DFT results

| crystal | system | method | remark | initial-state O 1s core-level binding energy shift relative to the O average in the defect-free film [eV] | O 1s binding energy shift without final-state effects, relative to the same atom in the absence of the defect [eV] |
|---|---|---|---|---|---|
| amorphous-phase InGaZnO4 | O atom (bonded to 2 In, 1 Ga and 1 Zn; 3.76 Å from the defect) at interstitial H (charge -1; as a hydroxyl; nearest metals Ga at 2.6 Å, Zn at 2.6 Å, Zn at 2.7 Å, In at 3.0 Å and Ga at 3.2 Å) | r²SCAN | not checked against measurements; a learned potential made the glass; it may ionize in a larger cell; metals trap two of the electrons, and in HSE06 such forms are almost never as stable as charge +1; includes a lasting rearrangement of the glass; without the cell's charged background, about 0.2 eV higher per unit of positive charge; with the core hole its sign may differ | 0.46 | -0.09 |